DFT results

compound & system & theory & remark & reaction energy (electronic) [eV] & reaction free energy at 200 °C with each gas at 1 bar [eV] & reaction free energy at 300 °C with each gas at 1 bar [eV] & reaction free energy at 400 °C with each gas at 1 bar [eV] \\
\hline
the reaction MoO2Cl2(g) + 3/2 HCHO(g) → Mo(s) + 3/2 CO2(g) + 2 HCl(g) + 1/2 H2O(g) & - & rev-vdW-DF2 & this method missed its lab check, putting depositions too far uphill & -0.03 & -0.84 & -1.00 & -1.16 \\
reaction Rh(acac)(CO)2(g) + 3 (CH3)2NNH2(g) → Rh(s) + 3 CH3NCH2(g) + 3 HCN(g) + 4 CO(g) + 13/2 H2(g) & acac: acetylacetonate & RPBE//rev-vdW-DF2 & this method missed its lab check, putting depositions too far uphill & 8.29 & -2.29 & -4.07 & -5.87 \\
reaction 1/2 [CoCl2]2(g) + 3 SiH4(g) → CoSi2(s) + SiCl2(g) + 6 H2(g) & - & optB88-vdW//rev-vdW-DF2 & this method missed its lab check, putting depositions too far uphill & -2.26 & -4.13 & -4.48 & -4.84 \\
reaction Ru(dmbd)(CO)3(g) + 5/4 CH3OH(g) → Ru(s) + 5/4 dmbd(g) + 3/2 CO2(g) + 5/4 HCHO(g) & dmbd: 2,3-dimethylbutadiene & r2SCAN+rVV10//rev-vdW-DF2 & this method missed its lab check, putting depositions too far uphill & 0.65 & -0.52 & -0.73 & -0.94 \\